First-principles data

Formula, Space group, Case, Theory, Remark, Result
Th at the Σ11 (113)[1-10] symmetric tilt grain boundary in fcc Ir, -, one solute atom per 0.86 nm², RPBE, only its sign in r2SCAN was checked against measurements, "Δ(2γ_int) per solute atom in the Rice-Wang model, solute at its most stable site on either fracture surface (negative = embrittling) -3.19 eV"
vanadium on W's site in free-standing monolayer WSe2 (2H) under 2% biaxial compression, -, -, HSE06, "such sites, shapes and spins missed their lab check", "total magnetic moment (spin only) in charge state +1 0.0 μ_B; V–Se bond length to the nearest neighbor (q = +1) 2.42 Å; Bader partial charge on the V atom, cell charge +1 1.28 e; total magnetic moment (spin only) in charge state 0 1 μ_B; V–Se bond length to the nearest neighbor (q = 0) 2.43 Å; Bader partial charge on the V atom, cell charge 0 1.28 e"
*CH3NCCH → *CH2NCCH + *H on the Al/Co-terminated CoAl(110) facet, -, -, harmonic transition-state theory on rev-vdW-DF2, this method missed its lab check on barriers, "log10(kf/s⁻¹) at 200 °C 7.1; log10(kf/s⁻¹) at 300 °C 8.1; log10(kf/s⁻¹) at 400 °C 8.9; log10 of the site-normalized backward rate constant in s⁻¹ at unit coverages, 300 °C 5.5"
"tetragonal (P42/nmc) phase of HfO2 doped with Al on 6.25% of cation sites, with 1.56% of the O sites vacant for charge compensation", -, "clamped to the polar phase's (001) plane at +1% biaxial strain, in its own lowest orientation, one quasi-random Hf30Al2O63 cell", r2SCAN, "the same calculation in r2SCAN+rVV10 missed its lab check; the tetragonal cell is distorted, and is tetragonal only on average", ΔE vs. polar Pca21 film 22.6 meV per formula unit
β-Si3N4, -, "H_i–Vac_N center, charge -2, on the N site with 3 Si at 1.73 to 1.74 Å", r2SCAN, -, Bader partial charge q on one silicon atom lying 1.0 Å from the defect center 2.50 e; average Bader charge of 2 Si atoms 2.0 Å from the defect center 1.81 e; average Bader charge of 2 N atoms 2.5 Å from the defect center -2.27 e; average Bader charge of 2 N atoms 2.6 Å from the defect center -2.30 e; Bader partial charge q on one silicon atom lying 2.9 Å from the defect center 3.07 e; Bader partial charge q on one nitrogen atom lying 3.0 Å from the defect center -2.24 e
low-density amorphous InGaZnO4 (5.53 g/cm³), -, "O atom (neighbours Ga at 1.81 Å (which has 4 O), Zn at 1.99 Å (4 O), In at 2.06 Å (4 O); 1.8 Å from the defect) at an O vacancy (charge +2; the missing O was bonded to 3 In and 1 Ga; nearest metals Ga at 2.1 Å, In at 2.4 Å, In at 2.4 Å, In at 2.6 Å and In at 3.1 Å), 1 eV broadening, energy scale calibrated to ZnO's measured peak", r²SCAN with half a core hole, such values missed their lab check; a learned potential made the glass, "O K-edge absorption onset at a cross section of 0.25 Mb 531.64 eV; centre of gravity of the oxygen K-edge X-ray absorption spectrum over 528–548 eV 538.82 eV; E_peak (O K-edge XAS, peak 1 of 2) 535.9 eV; O K-edge absorption peak energy (2nd of 2 peaks) 543.1 eV"
"Ru3Mg surface alloy on Ru(0001), confined to the top layer", -, -, PBEsol, the added element's arrangement is assumed, electron work function 4.54 eV
W_Ta in a-Ta2N, -, mean over sites, r2SCAN, a learned potential made the glass, "Bader effective charge of W, positive for electron loss 0.64 e; Bader atomic volume of W 16.1 Å3; W magnetic moment 0.0 μ_B; nearest-neighbor distance of W 2.06 Å"
clean (110) surface of molybdenum, -, "dicarbonyl(cyclopentadienyl)(ethyl)ruthenium adsorbed, 1.12 nm² cell, gas at 10 Pa", transition-state theory on rev-vdW-DF2//r²SCAN+rVV10, this method missed its lab check on desorption, "log10 of the equilibrium fractional coverage by the intact molecule at 250 °C, ignoring reactions 0.0"
Sc, #194, coherent twin interface on the (10-12) plane, r2SCAN, rough, expansion normal to the fault plane -0.10 Å
monoclinic HfO2(-111) hydroxylated to 2.3 bridged and 2.3 terminal OH groups/nm², -, "Hf atom (bonded to 3 N and 5 C) of intact adsorbed HfCp(NMe2)3, coverage 0.76 per nm²", HSE06 ΔSCF on r²SCAN+rVV10 geometries, "its lab check passed, but had no case like this; less sure for a transition metal in a compound", binding energy offset of the hafnium 4f7/2 photoemission peak from the substrate's own peak -0.12 eV
clean (111) surface of copper, -, "reaction Hf(NMe2)4 → Hf(NMe2)3* + NMe2* (Hf(NMe2)4 = tetrakis(dimethylamido)hafnium) at a full inhibitor layer of acetylacetone (enol) (bound by Hacac → C5H7O2* + ½ H2; 2.7 per nm²), less one molecule per cell,, 1.48 nm² cell, gas at 10 Pa", transition-state theory on optB88-vdW//r²SCAN+rVV10, "not checked against measurements; the inhibitors move aside, over an unknown barrier; with estimated vibrations", "log10 k_fwd (k_fwd in s⁻¹, adsorbed reactant) at 250 °C 1.4"